Simulation summary

Compound; Symmetry; System; experimental value; Functional; Remark; Result
ordered Sn0.5Ge0.5O2; Cmmm; +1.5% biaxial strain parallel to (010); -; PBE; -; lowest zone-center optical phonon frequency (negative if imaginary) 131.9 cm^-1
monoclinic tungsten trioxide; P21/c; -1.6% uniaxial deformation along [100]; unstrained WO3 (P21/c): electron mass 0.9 m_e (298 K, approximate value); PBE; doubtful; CBM effective mass 0.52 m₀
WNbO4; Cmmm; -; -; CHGNet 0.3.0 (machine-learned potential); doubtful: it relaxed to a cell whose proportions differ from the given one's by over 8%; "G_Hill 38.88 GPa; Young's modulus (Voigt–Reuss–Hill average) 108.0 GPa; isotropic Poisson ratio (VRH) 0.389; isotropic aggregate VP 5.338 km/s; aggregate shear-wave velocity VS 2.277 km/s; ΘD (elastic) 329.5 K"
BaSr2Cr6O12; P-6; -; -; PBE+U; -; magnetic moment per atom 0.86 μB/atom
PbSi7; I-42m; -; -; PET-MAD-S 1.6 (machine-learned potential); -; "G_Hill 44.88 GPa; Young's modulus (Voigt–Reuss–Hill average) 112.4 GPa; second-order elastic constant C11 119.9 GPa; second-order elastic constant C12 52.92 GPa; second-order elastic constant C13 54.09 GPa; second-order elastic constant C33 118.8 GPa"
ordered AlAs0.75P0.25; P-43m; -; -; PBE; -; CBM effective mass 0.31 m₀
Tl3Hf4; P6/mmm; -; -; revPBE; -; average DOS within approximately ±0.2 eV of the Fermi level 0.283 states/eV per atom
Fe6TeSe5; R32; -; -; r2SCAN; -; calculated Eg^dir 0.667 eV
AuInP2; P-4m2; -; -; PBE+D3; -; calculated bandgap energy 0.00 eV
ordered Si0.5Sn0.5; I-4m2; -; -; PET-OMAD-S (machine-learned potential); -; lowest zone-center optical phonon frequency (negative if imaginary) 44.18 cm^-1
ordered Mg0.75Zn0.25O; C2/m; [100]–[010] shear strain: +6.75%; -; PBE; -; CBM effective mass 0.31 m₀
Ba2PCl; R-3m; +3% uniaxial deformation along [1-100]; -; LDA; -; calculated bandgap energy 0.79 eV
3R-WS2; R3m; -3% biaxial strain in the (0001) plane; unstrained WS2 (3R, R3m): optical gap 2.07 eV; PBE0@PBE; -; calculated bandgap energy 2.11 eV
Al6CuCoMo; I4mm; -; -; LDA; -; average DOS within approximately ±0.2 eV of the Fermi level 0.448 states/eV per atom
W3Ta5; Im-3m; -; -; BLYP; -; average DOS within approximately ±0.2 eV of the Fermi level 0.945 states/eV per atom
SnPb4Te5; I4/mmm; -; -; PBEsol; -; compression modulus 43 GPa